Within r2SCAN, the SnS-type SnGeSeTe monolayer with an upper Ge–Se sublayer and a lower Sn–Te sublayer (displacement oriented along the diagonal, cell and atoms relaxed) (remark: not checked against measurements; the gap closes away from the polar form, so it's sensitive to the k-mesh) is found to have an energy relative to the polar form of 83.28 meV per 4-atom cell.
Within r2SCAN+rVV10, an SnS-type monolayer of PbGeS2 (Ge and S above, Pb and S below) (displacement oriented along the diagonal, cell and atoms relaxed) (remark: not checked against measurements) is found to have an energy relative to the polar form of 43.31 meV per 4-atom cell.
Within PBEsol, monolayer SnSe in the SnS structure (at +4% strain along the armchair axis with the other axis held, in a form that is relaxed from a start with the two planes slid opposite ways, and the metals close together between the chalcogens, on the polar form's lattice) (remark: not checked against measurements) is found to have an energy relative to the polar form of 241.65 meV per 4-atom cell.
monolayer PbS in the SnS structure (PE phase, fully optimized cell) was studied in LDA (remark: not checked against measurements; it has no polar well), where its energy relative to the polar form equals -0.01 meV per 4-atom cell.
monolayer SiS in the SnS structure (paraelectric reference structure, lattice constants of the ferroelectric phase) was studied in r2SCAN+rVV10 (remark: not checked against measurements; the gap closes away from the polar form, so it's sensitive to the k-mesh; the gap closes, so it's sensitive to the k-mesh), where its energy relative to the polar form equals 1507.11 meV per 4-atom cell.
an SnS-type monolayer of PbSnS2 (Sn and S above, Pb and S below) (displacement oriented along the diagonal, cell and atoms relaxed) was studied in LDA (remark: not checked against measurements), where its energy relative to the polar form equals 0.32 meV per 4-atom cell.
an SnS-type monolayer of GeTe (in a form with no polar shift, on its own relaxed lattice) was studied in r2SCAN+rVV10 (remark: not checked against measurements; the gap closes, so it's sensitive to the k-mesh), where its energy relative to the polar form equals 61.91 meV per 4-atom cell.
the SnS-type SnSiSeTe monolayer with an upper Si–Te sublayer and a lower Sn–Se sublayer (in a form with the cell's two metals shifted opposite ways, on the polar form's lattice) was studied in r2SCAN (remark: not checked against measurements; the gap closes away from the polar form, so it's sensitive to the k-mesh), where its energy relative to the polar form equals 171.19 meV per 4-atom cell.